Computed values

Crystal & Case & Method & Remark & Result \\
\hline
gaseous FeF(CO) & name: carbonylfluoroiron & B2GP-PLYP-D3(BJ)//ωB97X-D3(BJ) & not checked against measurements; spin-contaminated & adiabatic ionization energy 8.12 eV; vertical electron affinity EA_v 0.57 eV; electron affinity (adiabatic) 0.80 eV; vertical photodetachment energy of the anion 0.99 eV \\
Re solute at the Σ5(210)[001] STGB in bcc Mo & one solute atom per 0.89 nm² & RPBE & only its sign in r2SCAN was checked against measurements & Rice-Wang change in work of separation per solute atom, solute at its most stable site on either fracture surface (negative if embrittling) 0.17 eV \\
amorphous SiO₂ surface bearing 4.1 OH groups per nm² & reaction O-H* + Ru(C6H6)(chd) → O-Ru(C6H6)(chd·H)* (Ru(C6H6)(chd) = (benzene)(1,3-cyclohexadiene)ruthenium) at a full inhibitor layer of bis(dimethylamino)dimethylsilane (bound by SiMe2(NMe2)2 + H* → SiC4H12N* + C2H7N; 2.1 per nm²), less one molecule per cell,, 1.45 nm² cell & HSE06-D3(BJ)//r²SCAN+rVV10 & not checked against measurements; one patch of a glass that a learned potential made; the reference layer relaxed to a lower form; the slab has a lower form & reaction energy to the adsorbed products, relative to the separated reactants -0.27 eV \\
amorphous phase of In-Ga-Zn-O with 10:1:1 cation stoichiometry & H atom (of a hydroxyl; nearest O at 0.984 and 1.88 Å; its O has In at 2.24 Å (which has 6 O), In at 2.32 Å (3 O), In at 2.38 Å (6 O)) at interstitial H (charge -1; as a hydroxyl; nearest metals In at 2.4 Å, In at 2.5 Å, In at 2.6 Å, In at 2.9 Å and In at 3.1 Å) & LAK on r²SCAN geometries & such values missed their lab check, which had only other elements; a learned potential made the glass; it may ionize in a larger cell; metals trap two of the electrons, and in HSE06 such forms are almost never as stable as charge +1 & ²H quadrupole coupling C_Q (eQV_zz/h) 0.243 MHz; EFG asymmetry parameter η 0.04 \\